Relaxed structures from a DFT study of the aqueous cleavage of the In-O bond of In(OH)2(H2O)-OZn(OH)(H2O)2 (a cluster model of an oxide of In, Ga, Zn or Sn, such as IGZO or ITO) by HF; 3 further explicit waters

They can include metastable forms and fragments. Learned potentials proposed many of the starting structures.

An intermediate (1 F, 16 H, 1 In, 10 O and 1 Zn atoms, singlet), relaxed in B3LYP-D4 in a continuum of water:
29
pbc="F F F"
O -2.132 0.645 -1.05
Zn -1.042 -0.001 0.683
O -0.483 -1.804 -0.351
O -0.048 -0.605 2.451
O 0.533 1.169 0.186
In 2.484 0.264 -0.242
O 1.499 -0.878 -1.751
O 2.413 -0.437 1.751
O -0.402 0.409 -3.075
F 4.29 -0.778 -0.611
O -2.78 -1.17 1.318
O -2.059 1.579 1.836
O 3.399 2.073 -0.745
H -0.056 1.265 -3.368
H 0.312 -1.567 -0.93
H -0.165 -2.478 0.269
H -0.274 -1.506 2.724
H 0.953 -0.613 2.23
H 2.103 -1.468 -2.225
H 2.99 -1.206 1.87
H -1.532 0.579 -1.847
H 0.372 -0.055 -2.636
H 0.288 1.751 -0.548
H -3.148 -1.734 0.619
H -3.519 -0.616 1.615
H -1.448 2.033 2.438
H -2.407 2.279 1.26
H 2.756 2.788 -0.622
H -2.897 0.083 -1.248

An intermediate (1 F, 16 H, 1 In, 10 O and 1 Zn atoms, singlet), relaxed in B3LYP-D4 in a continuum of water:
29
pbc="F F F"
O 1.812 3.032 2.211
Zn 0.525 1.798 1.582
O -1.246 2.394 0.824
O 1.099 1.461 -2.41
O 1.011 0.516 0.023
In -0.674 -1.137 -0.554
O -0.952 -1.555 1.507
O 0.055 0.311 2.858
O -2.104 0.454 -0.499
F 0.866 -2.624 -0.563
O 2.893 -1.282 0.391
O -0.294 -0.755 -2.594
O -2.221 -2.777 -1.104
H 1.827 3.825 1.655
H -2.91 -2.899 -0.429
H -1.643 1.604 0.243
H 0.52 2.223 -2.561
H 0.54 0.646 -2.623
H -0.501 -2.383 1.732
H -0.383 -0.488 2.339
H 1.137 1.002 -0.854
H 2.24 -1.925 0.003
H -2.92 0.149 -0.076
H 1.841 -0.03 0.181
H 3.639 -1.26 -0.227
H 0.29 -1.444 -2.945
H -1.194 3.173 0.25
H -0.554 0.56 3.571
H -2.698 -2.587 -1.93

The products' complex (1 F, 16 H, 1 In, 10 O and 1 Zn atoms, singlet), relaxed in B3LYP-D4 in a continuum of water:
29
pbc="F F F"
O 2.523 2.823 3.13
Zn 1.455 1.917 1.842
O -0.325 2.713 1.321
O -2.97 -0.827 -1.387
O 2.325 1.838 0.022
In -0.688 -0.227 -1.353
O -0.701 -1.014 0.645
O 0.918 0.011 2.304
O 1.437 -0.069 -1.338
F -0.9 0.2 -3.387
O 0.063 -3.526 0.265
O -1.343 1.701 -0.726
O -0.575 -2.426 -2.097
H 2.238 2.598 4.027
H 0.106 -2.547 -2.777
H -0.996 2.677 2.02
H -3.188 -1.456 -2.094
H -3.54 -0.057 -1.546
H -1.592 -0.965 1.023
H 1.665 -0.601 2.387
H 1.974 1.039 -0.57
H -0.589 -4.148 0.622
H 1.771 -0.005 -2.245
H 3.29 1.756 0.06
H -0.246 -2.617 0.554
H -1.309 2.335 -1.459
H -0.76 2.29 0.458
H 0.261 -0.414 1.624
H -0.304 -2.998 -1.327

The reactants' complex (1 F, 16 H, 1 In, 10 O and 1 Zn atoms, singlet), relaxed in B3LYP-D4 in a continuum of water:
29
pbc="F F F"
O -0.077 -2.231 -0.594
Zn -1.208 -0.553 0.036
O -2.373 1.109 0.779
O -0.586 0.704 -1.59
O 0.284 -0.042 1.345
In 2.183 0.33 0.463
O 2.061 0.696 -1.61
O 3.831 0.863 1.595
O 1.507 2.549 0.704
F -0.85 2.915 -0.192
O -2.854 -1.129 -1.261
O -2.248 -1.814 1.488
O 2.321 -1.81 0.278
H -0.06 -2.327 -1.558
H -3.252 1.169 0.373
H -1.864 1.916 0.461
H 0.41 0.645 -1.719
H -0.708 1.616 -1.218
H 2.433 -0.065 -2.082
H 4.366 0.071 1.756
H 2.096 3.179 0.26
H 0.579 2.725 0.339
H -0.003 0.71 1.883
H -3.146 -2.048 -1.149
H -2.632 -1.044 -2.203
H -2.415 -1.35 2.324
H -1.723 -2.592 1.734
H 3.026 -2.058 -0.338
H 0.901 -2.133 -0.303
